| Compound | Space group | experiment | Functional | Result |
|---|---|---|---|---|
| SrIr2GaSi | P4/nmm | - | DFT (r2SCAN) | density 10.48 g/cm³; energy above competing phases 4 meV/atom; cohesive energy 5.54 eV/atom; states at Fermi level 0.34 per eV per atom |
| Ag2HgTeBr2 | Cmc21 | - | r2SCAN+rVV10 | density 6.97 g/cm³; energy above competing phases 33 meV/atom; cohesive energy 2.43 eV/atom |
| monoclinic Ca2Cl2O2 | C2/m, no. 12 | - | DFT (r2SCAN) | density 2.53 g/cm³; energy above competing phases 33 meV/atom; cohesive energy 4.50 eV/atom |
| hexagonal CPbZr2 | P63/mmc, no. 194 | density = 9.2 g/cm³ (M2AX (211 MAX phase), theoretical density from lattice parameters) | DFT (r2SCAN) | density 8.93 g/cm³; energy above competing phases -37 meV/atom; cohesive energy 6.25 eV/atom; states at Fermi level 0.41 per eV per atom |